Calculated properties

r²SCAN run on WMoS2Te2, 2D sheet (remark: doubtful) finished: VBM depth below vacuum = 4.46 eV
PW91 run on CoAuCu in P3m1, at p = 10 GPa finished: magnetic moment per atom = 0.00 μ_B/atom
GGA-PBE run on Na3AuBr4 in I4/mmm finished: ΔE_f = -1.19 eV/atom
GGA-PBE run on MgGaAlO4 in Imma, ε_biax = +2% in the (001) plane finished: cell volume per atom = 10.4 Å3/atom
GGA-PBEsol run on ScBN2 in R3m finished: hole effective mass m_h* harmonically averaged over directions = 2.596 m0
GGA-PBE run on zircon-type HfSiO4, [100] axis strained uniaxially by +3.6% finished: min. optical phonon freq. at Γ (imag. as negative) = 142.9 1/cm
PET-OMAD-S (machine-learned potential) run on Ba2Cu2PSb in P-6m2, ε_biax = +1% in the (0001) plane finished: cell volume per atom = 25.7 Å3/atom
GGA-PBE run on Bi2Sc2SeS3Te2, 2D sheet finished: VBM depth below vacuum = 5.90 eV
GGA-PBE run on AuAg in P-6m2 finished: cell volume per atom = 17.9 Å3/atom
PET-OMat-S (machine-learned potential) run on Ir4Pd4GeSi7 in Pm finished: cell volume per atom = 15.0 Å3/atom
r²SCAN run on GaAl3N4 in Cc (remark: doubtful) finished: conduction-band effective mass = 0.38 m0
GGA-PBEsol run on TaMoSe4, sheet, on the lattice of TaMoS4 finished: average nearest-neighbor distance ⟨d_NN⟩ = 2.530 Å, thickness between the outermost atoms = 3.479 Å, mean Se-site bond distance (CN = 3) = 2.539 Å